DFT results

Task: estimate the ωB97X-D3(BJ) result for the gas-phase reaction MoO2I2 + HN(CH3)2 → MoO2(N(CH3)2)I + HI.
Answer: entropy of activation at 298 K and 1 bar (singlet pathway, from separated reactants) -161.4 J/(mol K) and zero-point energy correction to the activation enthalpy from separated reactants (singlet pathway) -11.1 kJ mol⁻¹

Q: What does ωB97X-D3(BJ) give for the vapor-phase conversion of RuOF4 and SiH2I2 into RuOF3I and SiH2FI by exchange of ligands?
A: The entropy of activation at 298 K and 1 bar (singlet pathway, from separated reactants) is -174.5 J/(mol K) and the zero-point energy correction to the activation enthalpy from separated reactants (singlet pathway) is 1.3 kJ mol⁻¹.

Q: What does ωB97X-D3(BJ) give for the gas-phase insertion Ti(CH3)2Cp2 + SiF2 → Ti(SiF2CH3)(CH3)Cp2?
A: The entropy of activation at 298 K and 1 bar (singlet pathway, from separated reactants) is -185.9 J/(mol K) and the zero-point energy correction to the activation enthalpy from separated reactants (singlet pathway) is 8.9 kJ mol⁻¹.

Task: estimate the ωB97X-D3(BJ) result for the homogeneous gas-phase silylation step MoCl4 + Si2Cl6 → Mo(SiCl3)Cl3 + SiCl4.
Answer: S(TS) − S(separated reactants) at 298 K and 1 bar on the triplet path -197.0 J/(mol K) and zero-point vibrational energy (ZPVE) contribution to the enthalpy of activation from the isolated reactants on the triplet surface 3.3 kJ mol⁻¹

Task: estimate the ωB97X-D3(BJ) result for the gas-phase protolysis W(CH3O)2F4 + CH3OH → W(CH3O)3F3 + HF.
Answer: entropy of activation at 298 K and 1 bar (singlet pathway, from separated reactants) -177.8 J/(mol K) and zero-point energy correction to the activation enthalpy from separated reactants (singlet pathway) 0.6 kJ mol⁻¹

Task: estimate the ωB97X-D3(BJ) result for the gas-phase protolysis Mo(CH2CHCH2)Cp(CO)2 + HN(CH3)2 → Mo(N(CH3)2)Cp(CO)2 + CH3CHCH2.
Answer: entropy of activation at 298 K and 1 bar (singlet pathway, from separated reactants) -181.3 J/(mol K) and zero-point energy correction to the activation enthalpy from separated reactants (singlet pathway) -9.6 kJ mol⁻¹

Q: What does ωB97X-D3(BJ) give for the protolytic elimination of CH4 from SiClI2CH3 + HI to form SiClI3 in the gas phase?
A: The entropy of activation at 298 K and 1 bar (singlet pathway, from separated reactants) is -159.8 J/(mol K) and the zero-point energy correction to the activation enthalpy from separated reactants (singlet pathway) is 3.4 kJ mol⁻¹.

Task: estimate the ωB97X-D3(BJ) result for the gas-phase ligand exchange Ti(N(CH3)2)2Cl2 + SiH3N(CH3)2 → Ti(N(CH3)2)3Cl + SiH3Cl.
Answer: entropy of activation at 298 K and 1 bar (singlet pathway, from separated reactants) -226.2 J/(mol K) and zero-point energy correction to the activation enthalpy from separated reactants (singlet pathway) 9.3 kJ mol⁻¹

Task: estimate the ωB97X-D3(BJ) result for the gas-phase protolysis SiH2(N(CH3)2)(NH2) + NH3 → SiH(N(CH3)2)(NH2)2 + H2.
Answer: entropy of activation at 298 K and 1 bar (singlet pathway, from separated reactants) -167.4 J/(mol K) and zero-point energy correction to the activation enthalpy from separated reactants (singlet pathway) 0.8 kJ mol⁻¹

Q: What does ωB97X-D3(BJ) give for the protolytic elimination of HCl from AlHCl2 + H2 to form AlH2Cl in the gas phase?
A: The entropy of activation at 298 K and 1 bar (singlet pathway, from separated reactants) is -107.5 J/(mol K) and the zero-point energy correction to the activation enthalpy from separated reactants (singlet pathway) is 7.9 kJ mol⁻¹.

Task: estimate the ωB97X-D3(BJ) result for the gas-phase abstraction SnCl2 + CH3 → SnCl + CH3Cl.
Answer: ΔS‡ (298 K, 1 bar, doublet path, vs. separated reactants) -118.5 J/(mol K) and ΔE_ZPE (doublet TS minus separated reactants) 11.8 kJ mol⁻¹

Task: estimate the ωB97X-D3(BJ) result for the gas-phase silylation Mo(CH2CHCH2)Cp(CO)2 + SiH2Cl2 → Mo(SiHCl2)Cp(CO)2 + CH3CHCH2.
Answer: entropy of activation at 298 K and 1 bar (singlet pathway, from separated reactants) -167.6 J/(mol K) and zero-point energy correction to the activation enthalpy from separated reactants (singlet pathway) -2.7 kJ mol⁻¹

Q: What does ωB97X-D3(BJ) give for the gas-phase protolysis WH2Cp2 + CH3SH → WH2(CH3S)Cp + CpH?
A: The entropy of activation at 298 K and 1 bar (singlet pathway, from separated reactants) is -174.2 J/(mol K) and the zero-point energy correction to the activation enthalpy from separated reactants (singlet pathway) is -3.3 kJ mol⁻¹.

Q: What does ωB97X-D3(BJ) give for the gas-phase ligand exchange Si(CH3)4 + GeH4 → SiH(CH3)3 + GeH3CH3?
A: The entropy of activation at 298 K and 1 bar (singlet pathway, from separated reactants) is -131.9 J/(mol K) and the zero-point energy correction to the activation enthalpy from separated reactants (singlet pathway) is 6.8 kJ mol⁻¹.

Q: What does ωB97X-D3(BJ) give for the protolytic elimination of HCl from W(OH)3Cl3 + H2O to form W(OH)4Cl2 in the gas phase?
A: The entropy of activation at 298 K and 1 bar (singlet pathway, from separated reactants) is -165.0 J/(mol K) and the zero-point energy correction to the activation enthalpy from separated reactants (singlet pathway) is 1.4 kJ mol⁻¹.

Task: estimate the ωB97X-D3(BJ) result for the protolytic elimination of HN(CH3)2 from SiH3N(CH3)2 + CH3CH2OH to form SiH3OCH2CH3 in the gas phase.
Answer: entropy of activation at 298 K and 1 bar (singlet pathway, from separated reactants) -181.3 J/(mol K) and zero-point energy correction to the activation enthalpy from separated reactants (singlet pathway) -1.7 kJ mol⁻¹

Q: What does ωB97X-D3(BJ) give for the vapor-phase conversion of TaH2I3 and AlH3 into TaH3I2 and AlH2I by exchange of ligands?
A: The entropy of activation at 298 K and 1 bar (singlet pathway, from separated reactants) is -159.0 J/(mol K) and the zero-point energy correction to the activation enthalpy from separated reactants (singlet pathway) is 14.5 kJ mol⁻¹.

Task: estimate the ωB97X-D3(BJ) result for the ligand-exchange reaction (cod)PtH(CH3) + BH3 → (cod)PtH2 + BH2CH3 in the gas phase (cod: 1,5-cyclooctadiene).
Answer: entropy of activation at 298 K and 1 bar (singlet pathway, from separated reactants) -159.9 J/(mol K) and zero-point energy correction to the activation enthalpy from separated reactants (singlet pathway) 11.9 kJ mol⁻¹